Calculated properties

An In atom (bonded to 5 O at 2.07 to 2.20 Å) in amorphous InGaZnO4 (cooled at 270 K/ps) (defect-free, quenched sample 2) was studied in LAK on r2SCAN geometries (remark: such values missed their lab check, which had only other elements; a learned potential made the glass), where its indium-115 quadrupolar coupling C_Q equals -185 MHz.

An In atom (bonded to 6 O; 3.72 Å from the defect) at interstitial H (charge -1; as H on metal; nearest metals In at 1.8 Å, Ga at 2.0 Å, Ga at 2.6 Å, Zn at 2.8 Å and In at 3.4 Å) in amorphous In-Ga-Zn oxide (In:Ga:Zn = 5:1:3) was studied in DFT (r2SCAN) (remark: such values missed their lab check, which had only other elements; a learned potential made the glass; usually not the lowest form at this charge), where its indium-115 quadrupolar coupling C_Q equals 196 MHz and its ηQ equals 0.88.

An In atom (bonded to 6 O at 2.09 to 2.42 Å) in In-Ga-Zn oxide (amorphous, 4:2:3 metal atomic ratio) (quenched sample no. 3, free of defects) was studied in LAK on r2SCAN geometries (remark: such values missed their lab check, which had only other elements; a learned potential made the glass), where its indium-115 quadrupolar coupling C_Q equals 95 MHz.

An In atom (bonded to 5 O; to 6 O without the defect; 2.61 Å from the defect) at an O vacancy (charge 0; the missing O was bonded to 2 In and 3 Zn; nearest metals Zn at 1.7 Å, In at 2.0 Å, Zn at 2.2 Å, Zn at 2.6 Å and In at 2.6 Å) in non-crystalline In-Zn oxide of metal composition In:Zn = 1:1 was studied in LAK on r2SCAN geometries (remark: such values missed their lab check, which had only other elements; a learned potential made the glass), where its indium-115 quadrupolar coupling C_Q equals 147 MHz.

Within DFT (r2SCAN), an In atom (bonded to 5 O; 3.00 Å from the defect) at interstitial H (charge -1; as H on metal; nearest metals Zn at 1.8 Å, In at 1.8 Å, Zn at 3.0 Å, Ga at 3.0 Å and In at 3.0 Å) in In-Ga-Zn oxide (amorphous, 2:1:2 metal atomic ratio) (remark: such values missed their lab check, which had only other elements; a learned potential made the glass; usually not the lowest form at this charge; includes a lasting rearrangement of the glass) is found to have an indium-115 quadrupolar coupling C_Q of 139 MHz and a ηQ of 0.16.

Within DFT (r2SCAN), an In atom (bonded to 6 O; 3.76 Å from the defect) at interstitial H (charge +1; as a hydroxyl; nearest metals Ga at 2.4 Å, Zn at 2.5 Å, Zn at 2.6 Å, Zn at 2.8 Å and Ga at 2.9 Å) in In-Ga-Zn oxide (amorphous, 1:1:2 metal atomic ratio) (remark: such values missed their lab check, which had only other elements; a learned potential made the glass) is found to have an indium-115 quadrupolar coupling C_Q of 163 MHz and a ηQ of 0.78.

An In atom (bonded to 6 O; to 5 O without the defect; 2.62 Å from the defect) at interstitial H (charge -1; as a hydroxyl; nearest metals In at 2.6 Å, In at 2.6 Å, In at 3.2 Å, Ga at 3.3 Å and Zn at 3.7 Å) in amorphous In-Ga-Zn oxide (In:Ga:Zn = 3:1:1) was studied in HSE06 on r2SCAN geometries (remark: such values missed their lab check, which had only other elements; a learned potential made the glass; metals trap two of the electrons, and in HSE06 such forms are almost never as stable as charge +1), where its indium-115 quadrupolar coupling C_Q equals -285 MHz.

Within LAK on r2SCAN geometries, an In atom (bonded to 6 O at 2.06 to 2.52 Å) in amorphous In2O3 (a-In2O3) (quenched sample no. 4, free of defects) (remark: such values missed their lab check, which had only other elements; a learned potential made the glass) is found to have an indium-115 quadrupolar coupling C_Q of -194 MHz.